{"compound": "Zr", "space_group": "P63/mmc", "system": "Mn migration by the vacancy mechanism, on Zr's site, paired with a vacancy of Zr", "method": "DFT (r2SCAN)", "magnetic moment of Mn (at the transition state) [μB]": 4.10, "relaxation volume (at the transition state) [Å³]": -14.8, "shortest Mn-Zr distance (at the transition state) [Å]": 2.73}
{"compound": "Hf", "space_group": "P6_3/mmc, no. 194", "system": "substitutional Mn atom", "method": "DFT (r2SCAN)", "magnetic moment of Mn [μB]": 3.97, "relaxation volume [Å³]": -6.1, "shortest Mn-Hf distance [Å]": 3.09}